Calculated properties

the Nb-V-Ir compound Nb5VIr2 (space group P-4m2) was studied in r2SCAN meta-GGA, where its heat of formation equals -0.47 eV per atom.

the Sc-Ru-Al compound Sc4Ru5Al (space group P4/mmm) was studied in r2SCAN meta-GGA, where its heat of formation equals -0.57 eV per atom.

the lithium manganese iridium hydride LiMnIrH6 (space group F-43m) was studied in r2SCAN meta-GGA, where its heat of formation equals -0.34 eV per atom.

Within r2SCAN meta-GGA, AgBiOF2 (space group Cmcm) is found to have a heat of formation of -1.66 eV per atom.

the yttrium nickel rhodium boride YNiRh2B (space group P4/mmm) was studied in r2SCAN meta-GGA, where its heat of formation equals -0.74 eV per atom.

K3Pr3ZrS8 (space group R-3m) was studied in r2SCAN+rVV10, where its heat of formation equals -2.05 eV per atom.

the zinc nickel selenide ZnNi5Se8 (space group F-43m) was studied in r2SCAN meta-GGA, where its heat of formation equals -0.39 eV per atom.

Within r2SCAN meta-GGA, the calcium silver germanide Ca4Ag5Ge3 (space group Cm) is found to have a heat of formation of -0.46 eV per atom.

Within r2SCAN meta-GGA, the potassium barium oxide K6BaO4 (space group P6_3mc) is found to have a heat of formation of -1.42 eV per atom.

RaCuTe2O7 (space group Ama2) was studied in r2SCAN+U, where its heat of formation equals -1.60 eV per atom.

Within r2SCAN+U, the scandium vanadium oxide ScV2O4 (space group I4_1/amd) is found to have a heat of formation of -2.90 eV per atom.

Within r2SCAN+rVV10, the nickel cobalt selenide NiCo3Se8 (space group C2/m) is found to have a heat of formation of -0.33 eV per atom.

Within r2SCAN+U+rVV10, NiOBr (space group P4/nmm) is found to have a heat of formation of -0.66 eV per atom.

Within r2SCAN meta-GGA, the Pd-Pt-Ag-Sn compound PdPtAgSn (space group F-43m) is found to have a heat of formation of -0.33 eV per atom.

Within r2SCAN meta-GGA, the Sc-Pt-Ga-Sn compound Sc2Pt2Ga3Sn (space group Cm) is found to have a heat of formation of -0.88 eV per atom.

Within r2SCAN+U+rVV10, NaVBr4 (space group P-1) is found to have a heat of formation of -1.26 eV per atom.